[TASK] interstitial hydrogen near the interface between amorphous Al2O3 and monolayer WSe2, site 0.4 Å deep in the WSe2 monolayer from interface 2, bound to 1 O (charge +1) or to 2 Al (charge -1) (remark: one site in one model; shallow levels aren't counted; its depth differs with its charge): most stable charge state for EF at the valence band maximum of monolayer WSe2 = 1 e, most stable charge state for EF at the CBM of single-layer WSe2 = -1 e